DFT results

Calculations on AlAs (P42/mnm) with HSE06 yield a calculated widest band gap in the vicinity of the Fermi level of 2.075 eV and a calculated highest occupied to lowest unoccupied eigenvalue gap of 2.075 eV. In experiments on AlAs (F-43m), the band gap is 2.2 eV (0 K). Calculations on V_Ga⁰ (site 4 of 4) in Ga2AlP3 (Pm) (24-atom supercell) with DD-PBE0 (remark: doubtful: the moment doesn't fit the electron count, so bands are partly filled on this k-mesh) yield a calculated widest band gap in the vicinity of the Fermi level of 1.343 eV, a calculated highest occupied to lowest unoccupied eigenvalue gap of 0.000 eV, a total spin magnetic moment of the cell of 0.501 μB and a largest atomic spin magnetic moment of 0.108 μB. With HSE06, we obtain for Ni_Li in Li2Ba2ZrS5 (C2/m) (substitution level 1/6) a calculated widest band gap in the vicinity of the Fermi level of 1.247 eV, a calculated highest occupied to lowest unoccupied eigenvalue gap of 1.247 eV, a total spin magnetic moment of the cell of 1 μB and a largest atomic spin magnetic moment of 0.956 μB. With HSE06, we obtain for V_Tl⁰ in TlIO4 (I41/a) (24-atom supercell) a calculated widest band gap in the vicinity of the Fermi level of 3.143 eV and a calculated highest occupied to lowest unoccupied eigenvalue gap of 0.000 eV.